DFT-PBEsol run on La3Pt6Cu2Au in C2/m finished: formation energy = -0.62 eV atom⁻¹
rVV10 run on Y2In2SeS5 in Cm finished: formation energy = -1.38 eV atom⁻¹
SevenNet-0 (machine-learned potential) run on Be2ZnCdTe4 in Pc finished: formation energy = -0.42 eV atom⁻¹
mBEEF run on AuSnSb2 in Cmmm finished: formation energy = -0.10 eV atom⁻¹